Relaxed structures from a DFT study of these cases:
- a 2-atom Co cluster on bare AlN(10-10)
- a single Co adatom on bare AlN(10-10)
- a 3-atom Co cluster on bare AlN(10-10)
- a 4-atom Co cluster on bare AlN(10-10)
- a 5-atom Co cluster on bare AlN(10-10)
- a 6-atom Co cluster on bare AlN(10-10)

They can include metastable forms and reference structures, such as a clean host or a free molecule. Learned potentials proposed many of the starting structures, and made any amorphous part.

A slab (Al48Co6N48, net moment 12 μB), relaxed in r2SCAN+rVV10 with the first 48 atoms held:
102
Lattice="10.556 0 0 -4.6852 8.7729 0 0 0 27.4" pbc="T T F"
N 8.3 0.931 2
N 0.482 2.393 2
N 3.22 3.856 2
N 5.958 5.318 2
N -1.861 6.78 2
N 0.877 8.242 2
Al 1.306 0.851 2.201
Al 4.044 2.313 2.201
Al 6.782 3.775 2.201
Al -1.037 5.237 2.201
Al 1.701 6.699 2.201
Al 4.439 8.161 2.201
Al 6.656 0.716 2.763
N 3.024 0.928 2.84
Al -1.162 2.178 2.763
N 5.762 2.39 2.84
Al 1.576 3.64 2.763
N -2.057 3.853 2.84
Al 4.313 5.102 2.763
N 0.681 5.315 2.84
Al -3.505 6.564 2.763
N 3.419 6.777 2.84
Al -0.767 8.026 2.763
N -4.399 8.239 2.84
N 6.92 0.221 4.64
N -0.898 1.683 4.64
N 1.84 3.146 4.64
N 4.577 4.608 4.64
N -3.241 6.07 4.64
N -0.503 7.532 4.64
Al -0.01 0.019 4.68
Al 2.728 1.482 4.68
Al 5.466 2.944 4.68
Al -2.352 4.406 4.68
Al 0.386 5.868 4.68
Al 3.124 7.33 4.68
Al 5.277 0.003 5.512
N 1.644 0.218 5.535
Al 8.015 1.465 5.512
N 4.381 1.681 5.535
Al 0.197 2.927 5.512
N 7.119 3.143 5.535
Al 2.935 4.389 5.512
N -0.699 4.605 5.535
Al 5.672 5.852 5.512
N 2.039 6.067 5.535
Al -2.146 7.314 5.512
N 4.776 7.529 5.535
Al 1.372 0.744 7.328
N 8.285 0.949 7.321
Al 4.11 2.202 7.349
N 0.474 2.415 7.32
Al 6.838 3.666 7.339
N 3.212 3.881 7.341
Al -0.978 5.13 7.34
N 5.947 5.336 7.311
N -1.868 6.8 7.306
Al 4.488 8.046 7.328
N 0.866 8.264 7.334
Al 1.755 6.58 7.35
Al 6.646 0.749 8.207
N 3.008 0.957 8.219
Al 9.374 2.208 8.179
N 5.76 2.419 8.239
Al 1.553 3.668 8.2
N -2.067 3.869 8.219
Al 4.322 5.14 8.216
N 0.656 5.33 8.242
Al -3.519 6.598 8.18
N 3.406 6.801 8.222
Al -0.797 8.047 8.201
N 6.14 8.265 8.174
N -3.221 6.061 9.934
N -0.889 1.668 9.979
N 1.84 3.123 10.047
Al 8.209 4.388 10.027
N 4.618 4.596 10.046
N -0.498 7.499 10.006
Al -4.681 8.764 9.967
N 6.935 0.205 10.052
Al 2.768 1.459 10.063
Al 5.471 2.9 10.09
Al 0.409 5.841 10.103
Al 3.106 7.281 10.059
Al 5.206 0.084 10.692
Al 2.9 4.494 10.678
N 1.646 0.19 10.784
Al 0.158 2.943 10.815
N 4.785 7.501 10.802
Al 8.043 1.472 10.863
N 4.394 1.65 10.872
N 7.155 3.086 10.927
N -0.695 4.558 10.944
Al 5.746 5.868 10.943
N 2.054 6.036 10.875
Al -2.159 7.301 10.911
Co 6.882 4.192 12.492
Co -1.652 5.379 12.469
Co 1.233 0.065 12.645
Co 5.052 8.009 12.585
Co 6.886 6.476 13.166
Co -1.674 7.484 13.456

A slab (Al48Co6N48, net moment 12 μB), relaxed in r2SCAN+rVV10 with the first 48 atoms held:
102
Lattice="10.556 0 0 -4.6852 8.7729 0 0 0 27.4" pbc="T T F"
N 8.3 0.931 2
N 0.482 2.393 2
N 3.22 3.856 2
N 5.958 5.318 2
N -1.861 6.78 2
N 0.877 8.242 2
Al 1.306 0.851 2.201
Al 4.044 2.313 2.201
Al 6.782 3.775 2.201
Al -1.037 5.237 2.201
Al 1.701 6.699 2.201
Al 4.439 8.161 2.201
Al 6.656 0.716 2.763
N 3.024 0.928 2.84
Al -1.162 2.178 2.763
N 5.762 2.39 2.84
Al 1.576 3.64 2.763
N -2.057 3.853 2.84
Al 4.313 5.102 2.763
N 0.681 5.315 2.84
Al -3.505 6.564 2.763
N 3.419 6.777 2.84
Al -0.767 8.026 2.763
N -4.399 8.239 2.84
N 6.92 0.221 4.64
N -0.898 1.683 4.64
N 1.84 3.146 4.64
N 4.577 4.608 4.64
N -3.241 6.07 4.64
N -0.503 7.532 4.64
Al -0.01 0.019 4.68
Al 2.728 1.482 4.68
Al 5.466 2.944 4.68
Al -2.352 4.406 4.68
Al 0.386 5.868 4.68
Al 3.124 7.33 4.68
Al 5.277 0.003 5.512
N 1.644 0.218 5.535
Al 8.015 1.465 5.512
N 4.381 1.681 5.535
Al 0.197 2.927 5.512
N 7.119 3.143 5.535
Al 2.935 4.389 5.512
N -0.699 4.605 5.535
Al 5.672 5.852 5.512
N 2.039 6.067 5.535
Al -2.146 7.314 5.512
N 4.776 7.529 5.535
Al 1.373 0.742 7.332
N 8.286 0.952 7.324
Al 4.108 2.203 7.349
N 0.479 2.415 7.32
Al 6.841 3.668 7.341
N 3.211 3.881 7.337
Al -0.978 5.13 7.339
N 5.946 5.335 7.307
N -1.87 6.799 7.305
Al 4.49 8.047 7.33
N 0.858 8.257 7.334
Al 1.757 6.579 7.351
Al 6.635 0.744 8.183
N 3.011 0.952 8.219
Al -1.166 2.212 8.178
N 5.762 2.419 8.24
Al 1.553 3.669 8.208
N -2.063 3.867 8.22
Al 4.317 5.141 8.21
N 0.657 5.333 8.237
Al -3.522 6.599 8.176
N 3.407 6.806 8.225
Al -0.805 8.039 8.214
N 6.138 8.268 8.183
N -3.223 6.061 9.919
N 6.929 0.197 10.037
N 9.665 1.661 9.992
N 1.85 3.127 10.037
Al -2.328 4.406 10.032
N 4.607 4.599 10.031
N -0.515 7.494 10.035
Al 5.868 8.748 9.988
Al 2.773 1.468 10.059
Al 5.458 2.916 10.096
Al 0.412 5.834 10.095
Al 3.126 7.276 10.072
Al 5.198 0.087 10.677
Al 7.982 1.547 10.68
Al 2.898 4.497 10.685
N 1.65 0.205 10.795
N 4.79 7.507 10.839
N 4.399 1.652 10.87
Al 0.2 2.894 10.896
N 7.144 3.12 10.931
N -0.667 4.529 10.926
Al 5.742 5.86 10.919
N 2.052 6.042 10.876
Al -2.19 7.283 10.959
Co 6.981 4.356 12.469
Co -1.446 5.42 12.489
Co 1.113 0.3 12.602
Co 5.094 7.488 12.721
Co -3.332 6.603 13.125
Co -4.245 8.098 14.575

A slab (Al48Co6N48, net moment 12 μB), relaxed in PBEsol with the first 48 atoms held:
102
Lattice="10.556 0 0 -4.6852 8.7729 0 0 0 27.4" pbc="T T F"
N 8.3 0.931 2
N 0.482 2.393 2
N 3.22 3.856 2
N 5.958 5.318 2
N -1.861 6.78 2
N 0.877 8.242 2
Al 1.306 0.851 2.201
Al 4.044 2.313 2.201
Al 6.782 3.775 2.201
Al -1.037 5.237 2.201
Al 1.701 6.699 2.201
Al 4.439 8.161 2.201
Al 6.656 0.716 2.763
N 3.024 0.928 2.84
Al -1.162 2.178 2.763
N 5.762 2.39 2.84
Al 1.576 3.64 2.763
N -2.057 3.853 2.84
Al 4.313 5.102 2.763
N 0.681 5.315 2.84
Al -3.505 6.564 2.763
N 3.419 6.777 2.84
Al -0.767 8.026 2.763
N -4.399 8.239 2.84
N 6.92 0.221 4.64
N -0.898 1.683 4.64
N 1.84 3.146 4.64
N 4.577 4.608 4.64
N -3.241 6.07 4.64
N -0.503 7.532 4.64
Al -0.01 0.019 4.68
Al 2.728 1.482 4.68
Al 5.466 2.944 4.68
Al -2.352 4.406 4.68
Al 0.386 5.868 4.68
Al 3.124 7.33 4.68
Al 5.277 0.003 5.512
N 1.644 0.218 5.535
Al 8.015 1.465 5.512
N 4.381 1.681 5.535
Al 0.197 2.927 5.512
N 7.119 3.143 5.535
Al 2.935 4.389 5.512
N -0.699 4.605 5.535
Al 5.672 5.852 5.512
N 2.039 6.067 5.535
Al -2.146 7.314 5.512
N 4.776 7.529 5.535
Al 1.373 0.743 7.336
N 8.28 0.952 7.33
N 0.476 2.417 7.324
Al 6.841 3.667 7.348
N 3.216 3.885 7.346
Al -0.978 5.129 7.347
N 5.947 5.337 7.313
N -1.868 6.8 7.305
Al 4.487 8.046 7.336
N 0.86 8.259 7.336
Al 4.111 2.202 7.356
Al 1.757 6.577 7.358
Al 6.632 0.741 8.208
N 3.009 0.954 8.23
Al -1.174 2.21 8.185
Al 1.558 3.668 8.212
N -2.066 3.87 8.238
Al 4.327 5.14 8.233
Al -3.519 6.603 8.181
N 3.408 6.803 8.24
Al -0.801 8.04 8.217
N 6.135 8.27 8.188
N 5.76 2.422 8.257
N 0.656 5.33 8.254
N -3.219 6.076 9.928
N -0.885 1.658 9.998
N -0.509 7.488 10.024
Al 5.874 8.748 9.998
N 6.919 0.187 10.059
Al 2.776 1.453 10.075
Al 5.464 2.904 10.116
N 1.853 3.119 10.052
Al -2.345 4.407 10.054
N 4.627 4.606 10.07
Al 0.416 5.838 10.116
Al 3.115 7.269 10.086
Al 5.188 0.071 10.729
Al 8.004 1.5 10.749
Al 2.905 4.494 10.7
N 1.645 0.195 10.815
Al 0.187 2.913 10.848
N 4.392 1.652 10.904
N 2.052 6.036 10.909
N 4.777 7.517 10.864
N 7.152 3.086 10.958
N -0.67 4.535 10.963
Al 5.767 5.875 10.972
Al -2.168 7.282 10.964
Co 7.042 4.283 12.438
Co -1.562 5.349 12.444
Co 1.245 0.053 12.64
Co 5.168 7.833 12.666
Co 6.856 6.442 13.166
Co -1.755 7.336 13.446

A slab (Al48Co6N48, net moment 12 μB), relaxed in rev-vdW-DF2 with the first 48 atoms held:
102
Lattice="10.556 0 0 -4.6852 8.7729 0 0 0 27.4" pbc="T T F"
N 8.3 0.931 2
N 0.482 2.393 2
N 3.22 3.856 2
N 5.958 5.318 2
N -1.861 6.78 2
N 0.877 8.242 2
Al 1.306 0.851 2.201
Al 4.044 2.313 2.201
Al 6.782 3.775 2.201
Al -1.037 5.237 2.201
Al 1.701 6.699 2.201
Al 4.439 8.161 2.201
Al 6.656 0.716 2.763
N 3.024 0.928 2.84
Al -1.162 2.178 2.763
N 5.762 2.39 2.84
Al 1.576 3.64 2.763
N -2.057 3.853 2.84
Al 4.313 5.102 2.763
N 0.681 5.315 2.84
Al -3.505 6.564 2.763
N 3.419 6.777 2.84
Al -0.767 8.026 2.763
N -4.399 8.239 2.84
N 6.92 0.221 4.64
N -0.898 1.683 4.64
N 1.84 3.146 4.64
N 4.577 4.608 4.64
N -3.241 6.07 4.64
N -0.503 7.532 4.64
Al -0.01 0.019 4.68
Al 2.728 1.482 4.68
Al 5.466 2.944 4.68
Al -2.352 4.406 4.68
Al 0.386 5.868 4.68
Al 3.124 7.33 4.68
Al 5.277 0.003 5.512
N 1.644 0.218 5.535
Al 8.015 1.465 5.512
N 4.381 1.681 5.535
Al 0.197 2.927 5.512
N 7.119 3.143 5.535
Al 2.935 4.389 5.512
N -0.699 4.605 5.535
Al 5.672 5.852 5.512
N 2.039 6.067 5.535
Al -2.146 7.314 5.512
N 4.776 7.529 5.535
Al 1.373 0.741 7.342
N 8.281 0.952 7.336
N 0.476 2.417 7.33
N 5.947 5.338 7.32
N -1.869 6.801 7.312
Al 4.488 8.044 7.341
N 0.861 8.26 7.341
Al 4.11 2.202 7.362
Al 6.841 3.666 7.353
N 3.214 3.885 7.352
Al -0.977 5.129 7.352
Al 1.758 6.576 7.365
Al 6.633 0.742 8.22
N 3.008 0.953 8.242
Al -1.173 2.21 8.199
Al 1.557 3.666 8.227
N -2.065 3.871 8.247
Al 4.325 5.139 8.244
Al -3.517 6.6 8.199
Al -0.798 8.04 8.229
N 6.136 8.268 8.2
N 5.759 2.423 8.268
N 0.656 5.33 8.265
N 3.408 6.804 8.253
N -0.887 1.662 10.02
N -3.217 6.072 9.956
N -0.507 7.491 10.042
Al 5.872 8.75 10.01
N 6.922 0.19 10.076
Al 2.77 1.454 10.094
Al 5.463 2.907 10.132
N 1.849 3.122 10.071
Al -2.341 4.403 10.065
N 4.624 4.607 10.086
Al 0.415 5.837 10.133
Al 3.118 7.272 10.106
Al 2.906 4.488 10.738
Al 5.194 0.069 10.761
N 1.642 0.19 10.833
Al 8.003 1.504 10.782
N 4.391 1.651 10.921
Al 0.19 2.909 10.899
N 2.053 6.035 10.929
N 4.783 7.516 10.882
N 7.151 3.095 10.974
N -0.677 4.538 10.983
Al 5.759 5.878 10.994
Al -2.166 7.292 10.981
Co 7.016 4.286 12.498
Co -1.555 5.353 12.509
Co 1.215 0.118 12.685
Co 5.131 7.875 12.714
Co 6.828 6.457 13.23
Co -1.751 7.371 13.469

A slab (Al48Co6N48, net moment 10 μB), relaxed in PBEsol with the first 48 atoms held:
102
Lattice="10.556 0 0 -4.6852 8.7729 0 0 0 27.4" pbc="T T F"
N 8.3 0.931 2
N 0.482 2.393 2
N 3.22 3.856 2
N 5.958 5.318 2
N -1.861 6.78 2
N 0.877 8.242 2
Al 1.306 0.851 2.201
Al 4.044 2.313 2.201
Al 6.782 3.775 2.201
Al -1.037 5.237 2.201
Al 1.701 6.699 2.201
Al 4.439 8.161 2.201
Al 6.656 0.716 2.763
N 3.024 0.928 2.84
Al -1.162 2.178 2.763
N 5.762 2.39 2.84
Al 1.576 3.64 2.763
N -2.057 3.853 2.84
Al 4.313 5.102 2.763
N 0.681 5.315 2.84
Al -3.505 6.564 2.763
N 3.419 6.777 2.84
Al -0.767 8.026 2.763
N -4.399 8.239 2.84
N 6.92 0.221 4.64
N -0.898 1.683 4.64
N 1.84 3.146 4.64
N 4.577 4.608 4.64
N -3.241 6.07 4.64
N -0.503 7.532 4.64
Al -0.01 0.019 4.68
Al 2.728 1.482 4.68
Al 5.466 2.944 4.68
Al -2.352 4.406 4.68
Al 0.386 5.868 4.68
Al 3.124 7.33 4.68
Al 5.277 0.003 5.512
N 1.644 0.218 5.535
Al 8.015 1.465 5.512
N 4.381 1.681 5.535
Al 0.197 2.927 5.512
N 7.119 3.143 5.535
Al 2.935 4.389 5.512
N -0.699 4.605 5.535
Al 5.672 5.852 5.512
N 2.039 6.067 5.535
Al -2.146 7.314 5.512
N 4.776 7.529 5.535
Al 1.374 0.747 7.334
N 8.284 0.954 7.327
N 0.477 2.418 7.324
Al 6.844 3.667 7.349
N 3.209 3.882 7.346
Al -0.98 5.126 7.348
N 5.941 5.333 7.304
N -1.866 6.801 7.303
Al 4.486 8.049 7.334
N 0.86 8.261 7.344
Al 4.113 2.203 7.357
Al 1.754 6.576 7.36
Al 6.642 0.748 8.207
N 3.012 0.951 8.231
Al -1.171 2.21 8.195
Al 1.549 3.668 8.223
N -2.063 3.867 8.242
Al 4.321 5.138 8.226
Al -3.525 6.601 8.159
N 3.406 6.805 8.237
Al -0.802 8.034 8.227
N -4.418 8.273 8.188
N 5.764 2.426 8.261
N 0.648 5.334 8.263
N -3.229 6.056 9.886
N -0.886 1.662 9.998
Al 5.876 8.75 9.995
N 6.936 0.197 10.056
Al 2.791 1.471 10.067
Al 5.473 2.912 10.123
N 1.844 3.12 10.055
Al -2.331 4.399 10.063
N 4.618 4.602 10.057
Al 0.407 5.824 10.133
Al 3.106 7.265 10.08
N -0.519 7.486 10.058
Al 5.202 0.086 10.69
Al 2.899 4.493 10.693
N 1.681 0.184 10.813
Al 8.022 1.495 10.798
N 4.78 7.489 10.843
N 4.403 1.655 10.908
Al 0.208 2.862 10.95
Al 5.777 5.855 10.948
N 2.047 6.036 10.914
N 7.154 3.097 10.996
N -0.666 4.52 11.008
Al -2.208 7.24 10.956
Co 6.989 4.346 12.418
Co -1.606 5.393 12.413
Co 1.036 0.501 12.492
Co 5.153 7.901 12.591
Co 7.054 6.543 13.051
Co -4.212 8.285 14.364

A slab (Al48Co6N48, net moment 10 μB), relaxed in rev-vdW-DF2 with the first 48 atoms held:
102
Lattice="10.556 0 0 -4.6852 8.7729 0 0 0 27.4" pbc="T T F"
N 8.3 0.931 2
N 0.482 2.393 2
N 3.22 3.856 2
N 5.958 5.318 2
N -1.861 6.78 2
N 0.877 8.242 2
Al 1.306 0.851 2.201
Al 4.044 2.313 2.201
Al 6.782 3.775 2.201
Al -1.037 5.237 2.201
Al 1.701 6.699 2.201
Al 4.439 8.161 2.201
Al 6.656 0.716 2.763
N 3.024 0.928 2.84
Al -1.162 2.178 2.763
N 5.762 2.39 2.84
Al 1.576 3.64 2.763
N -2.057 3.853 2.84
Al 4.313 5.102 2.763
N 0.681 5.315 2.84
Al -3.505 6.564 2.763
N 3.419 6.777 2.84
Al -0.767 8.026 2.763
N -4.399 8.239 2.84
N 6.92 0.221 4.64
N -0.898 1.683 4.64
N 1.84 3.146 4.64
N 4.577 4.608 4.64
N -3.241 6.07 4.64
N -0.503 7.532 4.64
Al -0.01 0.019 4.68
Al 2.728 1.482 4.68
Al 5.466 2.944 4.68
Al -2.352 4.406 4.68
Al 0.386 5.868 4.68
Al 3.124 7.33 4.68
Al 5.277 0.003 5.512
N 1.644 0.218 5.535
Al 8.015 1.465 5.512
N 4.381 1.681 5.535
Al 0.197 2.927 5.512
N 7.119 3.143 5.535
Al 2.935 4.389 5.512
N -0.699 4.605 5.535
Al 5.672 5.852 5.512
N 2.039 6.067 5.535
Al -2.146 7.314 5.512
N 4.776 7.529 5.535
Al 1.375 0.746 7.34
N 8.285 0.953 7.332
N 0.476 2.418 7.33
N 5.941 5.334 7.312
N -1.866 6.801 7.311
Al 4.488 8.047 7.34
Al 4.113 2.202 7.364
Al 6.843 3.666 7.354
N 3.208 3.881 7.352
Al -0.979 5.126 7.353
Al 1.755 6.576 7.366
N 0.861 8.262 7.35
Al 6.644 0.747 8.222
N 3.01 0.951 8.246
Al -1.171 2.209 8.208
Al 1.549 3.667 8.236
N -2.064 3.868 8.248
Al 4.32 5.136 8.238
Al -3.523 6.598 8.177
N 3.406 6.805 8.25
Al -0.8 8.035 8.239
N -4.416 8.271 8.2
N 5.763 2.425 8.273
N 0.649 5.335 8.275
N -3.227 6.052 9.913
N -0.888 1.667 10.015
Al 5.875 8.756 10.006
N 6.936 0.2 10.075
Al 2.785 1.47 10.089
Al 5.475 2.911 10.14
N 1.841 3.121 10.074
Al -2.329 4.391 10.071
N 4.617 4.601 10.075
Al 0.406 5.824 10.149
Al 3.109 7.27 10.098
N -0.519 7.488 10.076
Al 5.207 0.082 10.729
Al 2.901 4.487 10.73
N 1.672 0.185 10.844
Al 8.027 1.488 10.849
N 4.402 1.654 10.925
N 2.05 6.036 10.931
N 4.788 7.491 10.859
Al 0.204 2.866 10.985
N 7.156 3.103 11.013
N -0.675 4.529 11.024
Al 5.769 5.859 10.97
Al -2.207 7.247 10.978
Co 1.012 0.571 12.532
Co 6.97 4.346 12.476
Co -1.608 5.404 12.473
Co 5.09 7.966 12.625
Co 7.039 6.575 13.109
Co -4.268 8.347 14.42
